Crystal  Symmetry  Method  Remark  Energy relative to the composition-weighted average of Ta2B and Ta2C in their I4/mcm forms [meV atom⁻¹]
Ta8B3C  #89  TPSS  doubtful: it includes the strain energy of another functional's geometry  -6.628